Computed values

Mn3FeSe6 (space group R3) / r2SCAN meta-GGA / n(Mn 3d) per atom summed over filled states: 5.3 / occupied Mn 3d band center relative to the Fermi level: -3.43 eV / n(Fe 3d) per atom summed over filled states: 6.2 / occupied Fe 3d band center relative to the Fermi level: -3.99 eV / n(Se 4p) per atom summed over filled states: 4.7 / occupied Se 4p band center relative to the Fermi level: -3.11 eV
Ir4Zn2InSn (space group P4/mmm) / r2SCAN meta-GGA / n(Ir 5d) per atom summed over filled states: 8.3 / occupied Ir 5d band center relative to the Fermi level: -2.92 eV / n(Zn 3d) per atom summed over filled states: 10 / occupied Zn 3d band center relative to the Fermi level: -7.47 eV / n(In 5s) per atom summed over filled states: 1.2 / occupied In 5s band center relative to the Fermi level: -7.47 eV